r2SCAN+rVV10 gives the rock salt-type TiN(110)/Ti(0001) interface (remark: this method failed its lab check) a work of separation of 4.76 J/m², a work of adhesion (lesser of the work of separation and twice the metal surface energy) of 4.76 J/m² and an equilibrium contact angle of 12 deg. r2SCAN+rVV10 predicts that R32 Ni$_{3}$Se$_{2}$(11$\bar{2}$0) covered by Pbcn Mo$_{2}$C(010) has a work of separation of 3.78 J/m², a minimum distance across the interface d$_{min}$ of 1.89 Å and a contact potential difference Φ(Mo$_{2}$C) − Φ(Ni$_{3}$Se$_{2}$) of -0.30 eV. r2SCAN+rVV10 gives Fm-3m CoSi2(111) on Pm-3m ScPd3(111) a work of separation of 3.49 J/m², a minimum distance across the interface d$_{min}$ of 2.26 Å and a contact potential difference Φ(CoSi$_{2}$) − Φ(ScPd$_{3}$) of 0.71 eV. r2SCAN+rVV10 gives Ca(001) on ReB2(11−20) (rhenium diboride structure) a work of separation of 2.85 J/m², a work of adhesion (lesser of the work of separation and twice the metal surface energy) of 1.10 J/m², an equilibrium contact angle of 0 deg and an interface spacing of 2.13 Å. r2SCAN+rVV10 gives Ccce AuSn4(010) on Fm-3m ZrN(100) a work of separation of 1.41 J/m², a minimum distance across the interface d$_{min}$ of 2.43 Å and a contact potential difference Φ(AuSn$_{4}$) − Φ(ZrN) of 2.17 eV. r2SCAN+rVV10 gives Fm-3m HfN(100) on Fm-3m LiBr(100) (remark: this method failed a lab check: work of separation) a work of separation of 0.49 J/m². r2SCAN+rVV10 gives F$\bar{4}$3m AgI(110) covered by P4$_{2}$/nmc HfO$_{2}$(101) a work of separation of 0.33 J/m², a minimum distance across the interface d$_{min}$ of 2.31 Å and a potential step due to the interface dipole of -0.33 eV. r2SCAN+rVV10 predicts that P2$_{1}$/m TiS$_{3}$(001) covered by R3m GeTe(11$\bar{2}$0) has a work of separation of 0.31 J/m², a minimum distance across the interface d$_{min}$ of 3.36 Å and a potential step due to the interface dipole of -0.29 eV.